4H-SiC (P63mc) with Ga on 2.08% of the C sites (1.0×10²¹ cm⁻³), periodic array of neutral dopants, site beside 4 Si (hexagonal), at the undoped r2SCAN lattice, site symmetry 3m, no spin-orbit coupling | TASK on r²SCAN geometries (remark: not checked against measurements; another form is close in energy, and other methods may prefer it; the valence band edge is ill-defined) | theoretical mean energy of the lowest minority-spin Ga p level in the gap (above the valence band edge) 0.78 eV | theoretical bottom of the lowest minority-spin Ga p level in the gap (above the valence band edge) 0.76 eV | theoretical top of the lowest minority-spin Ga p level in the gap (above the valence band edge) 0.80 eV | filling of the lowest minority-spin Ga p level in the gap 100 % | share on Ga of the lowest minority-spin Ga p level in the gap 30 %